Within DFT-r2SCAN, TiNiSi-type SnPtLa is found to have a D_calc of 10.37 g/cm^3, a formation energy ΔE_cp relative to the most competing phases of 14 meV/atom, an atomization energy per atom of 5.44 eV atom⁻¹ and a density of states at the Fermi level of 0.67 per eV per atom. orthorhombic barium protactinium oxide (BaPa2O6) (Immm, No. 71) was studied in DFT-r2SCAN, where its D_calc equals 8.95 g/cm^3, its formation energy ΔE_cp relative to the most competing phases equals 82 meV/atom and its atomization energy per atom equals 7.25 eV atom⁻¹. Within r2SCAN+U, Cs2NiPdF6 (P4/mmm) is found to have a D_calc of 5.78 g/cm^3 and a formation energy ΔE_cp relative to the most competing phases of 28 meV/atom. Within DFT-r2SCAN, hexagonal sodium calcium antimonide (NaCaSb) (P-62m, No. 189) is found to have a D_calc of 3.54 g/cm^3, a formation energy ΔE_cp relative to the most competing phases of -40 meV/atom and an atomization energy per atom of 2.86 eV atom⁻¹.